Formula & Symmetry & System & Functional & Remark & Result & experimental value \\
\hline
SrSnP & P4/nmm & (100) surface, 6.5 Å film & r²SCAN & - & work function 3.32 eV & - \\
Mo4Se3STe4 & - & two-dimensional crystal & PBEsol & - & mean distance to the nearest neighbour 2.542 Å; height between the outermost atoms 3.525 Å; lattice constant a 6.725 Å; mean distance from S to its 3 nearest neighbours 2.402 Å; mean distance from Se to its 3 nearest neighbours 2.534 Å & - \\
RuNi & R-3m & - & PBE & - & density of states within about 0.4 eV of the Fermi level 1.481 states/eV per atom & - \\
Y2Sc3N5 & Immm & - & MACE-MPA-0 (machine-learned potential) & - & bulk modulus 187 GPa & - \\
WMo3S8 & Pmm2 & neutral Mo vacancy (site 2 of 3), 24-atom cell, from the pure elements & LDA & doubtful: it includes the strain energy of another functional's geometry & formation energy 7.10 eV & - \\
BaSe2 & C2/c & (010) surface, 7.2 Å film & r2SCAN+D3(BJ) & - & ionization energy 3.89 eV & - \\
LaAgO2 & R-3m & (11-20) face, 3.8 Å film & PBE & - & surface energy 0.55 J/m² & - \\
Sb2Se2Te & R3m & - & PBE+D3(BJ) & - & formation energy -0.23 eV per atom & - \\
Pt2STeSe2 & P3m1 & - & PBE+D3(BJ) & - & density 9.800 g/cm³; mean distance to the nearest neighbour 2.534 Å; lattice constant a 3.803 Å; lattice constant c 9.575 Å; mean distance from Se to its 3 nearest neighbours 2.540 Å; mean distance from Te to its 3 nearest neighbours 2.622 Å & - \\
WMoTe4 & P2_1/m & neutral W vacancy, 24-atom cell, from the pure elements & PBE+D3(BJ) & - & formation energy 1.78 eV & - \\
Janus SnSSe & P3m1 & sheet, 5 layers & HSE06@PBE & - & computed smallest direct gap 1.288 eV & - \\
hcp Cd & P63/mmc & Pb substituting for Cd, under +2% of biaxial strain in the (0001) plane, 1 in 36 & PBE & - & density of states within about 0.4 eV of the Fermi level 0.391 states/eV per atom & - \\
SnGe3 & R3m & In substituting for Sn, 14.3% In & r²SCAN & - & lattice constant a 4.164 Å; lattice constant c 20.62 Å; mean distance from the doped site to its 4 nearest neighbours 2.593 Å; change in volume per atom -0.149 % & - \\
CdSiO3 & C2/m & (100) surface, 13.5 Å film & PBE & - & ionization energy 6.96 eV & - \\
HfSSe & P3m1 & sheet, 1 layer & LDA & doubtful & ionization energy 5.90 eV & - \\
Ag2BrCl & P4/mmm & - & B3LYP & doubtful: it includes the strain energy of another functional's geometry & energy of mixing from AgCl and AgBr in the Fm-3m structure 4.410 meV/atom & - \\
RuFe2 & Fmmm & (100) surface, 7.2 Å film & PBEsol & - & work function 3.74 eV & - \\
PtPb4 & P4/nbm & (100) face, 13.4 Å film & r²SCAN & - & computed band gap 0.00 eV & bulk PtPb4 (tetragonal, related to C16, P4/nbm): band gap = 0 eV (a metal, no gap) \\
MoSSe & Cm & two-dimensional crystal, 1 layer & vdW-DF & - & electron affinity 4.20 eV & - \\
WMo3N4 & P-6m2 & - & PBEsol & - & bulk modulus 391 GPa & - \\
HfTi2C3 & P-3m1 & (10-10) face, 5.5 Å film & r²SCAN & doubtful: it includes the strain energy of another functional's geometry & surface energy 4.26 J/m² & - \\
wulfenite (lead molybdenum oxide) & - & (001) face, 12.0 Å film & r²SCAN & - & computed band gap 2.95 eV & - \\
InGa5As6 & Pmm2 & Fe incorporated on the Ga sublattice (site 1 of 3), 1 in 10 & PBEsol & - & lattice constant a 4.045 Å; lattice constant b 12.17 Å; lattice constant c 5.746 Å; mean distance from the doped site to its 4 nearest neighbours 2.378 Å; change in volume per atom -0.940 % & - \\
TiNbRu2 & P4/mmm & (110) surface, 8.7 Å film & LDA & - & work function 4.33 eV & - \\